Simulation summary

Q: What does r2SCAN on HSE06 geometries give for N replacing O adjacent to Mg replacing Si in α-quartz silicon(IV) oxide (charge +2, spin 1/2, about C1 symmetry, nucleus: O with 1 N at 1.47 Å, 1 Si at 1.70 Å and 1 Mg at 2.00 Å, 1.47 Å from the atom with the most spin)?
A: The C_Q(¹⁷O) is -10.3 MHz and the spin density integrated over the atom's Voronoi cell is 0.057 electrons.

Task: estimate the hybrid DFT (HSE06) result for interstitial B in monoclinic HfO2 [P21/c] (charge 0, spin 1/2, about C1 symmetry, nucleus: O with 1 B at 1.50 Å and 3 Hf at 2.11 to 2.35 Å, 1.5 Å from the atom with the most spin) (remark: this charge is never the stable one; the sign means little, as η is near 1).
Answer: C_Q(¹⁷O) -3.58 MHz and quadrupolar asymmetry parameter η_Q 0.92

Q: What does r2SCAN on HSE06 geometries give for F on O's site next to interstitial H in α-Al2O3 [R-3c] (charge +1, spin 1/2, about C1 symmetry, nucleus: O with 4 Al at 1.86 to 2.00 Å and 1 H at 2.00 Å, 2.0 Å from the atom with the most spin) (remark: this charge is never the stable one)?
A: The C_Q(¹⁷O) is 2.13 MHz and the spin density integrated over the atom's Voronoi cell is 0.069 electrons.